Compound  Case  Method  Remark  Result
monoclinic HfO<sub>2</sub>  Hf-site Zr neighboring O-site C (ZrHf–CO), charge +1, spin 1/2, on the O site with 3 Hf at a mean 2.08 Å, about C1 symmetry, nucleus: Hf with 7 O at 2.05 to 2.24 Å, 2.99 Å from the atom with the most spin  HSE06  the isotropic part lacks core polarization  ¹⁷⁷Hf principal hyperfine coupling constant (smallest in magnitude) 6.23 MHz; ¹⁷⁷Hf HFC principal value A<sub>ii</sub> (second largest in magnitude) 6.57 MHz; ¹⁷⁷Hf A-tensor eigenvalue of largest magnitude 9.34 MHz
Li atom dissolved interstitially in amorphous TiB<sub>2</sub>  atom relaxed after insertion at the largest voids, unweighted mean over sites  r²SCAN  a learned potential made the glass  Bader effective charge of Li at its stable site, positive for electron loss 0.84 e; volume enclosed by the zero-flux surfaces around Li at its equilibrium site 2.9 Å3; local magnetic moment of Li in the relaxed position 0 μ_B; nearest-neighbour distance from Li at its equilibrium position 2.12 Å